Calculated properties

compound, symmetry, functional, shear modulus [GPa], Young's modulus [GPa]
Ti3Cu2ZnGa6, P4/mmm, r2SCAN+rVV10, 80, 199